{"formula": "Mo", "sg": "Im-3m", "case": "free-standing 0.73 nm thick (111) film, 8 atomic layers, with 5.8 N atoms/nm² adsorbed in an ordered layer on the top face, 300 K, current along [1-21]", "xc": "RPBE on rescaled r²SCAN geometries", "remark": "not checked against measurements", "ballistic conductance per unit width at E − E_F = -0.2 eV [G₀/nm]": 6.26, "ballistic conductance per unit width at E − E_F = -0.1 eV [G₀/nm]": 5.96, "ballistic conductance per unit width at E − E_F = +0.1 eV [G₀/nm]": 3.97, "ballistic conductance per unit width at E − E_F = +0.2 eV [G₀/nm]": 5.10}
{"formula": "gaseous CF2Br2⁻", "case": "doublet, anion of: dibromodifluoromethane", "xc": "ωB97X-D3(BJ)", "zero-point energy correction [eV]": 0.258, "lowest harmonic vibrational frequency [1/cm]": 56, "highest normal-mode frequency (harmonic) [1/cm]": 1107}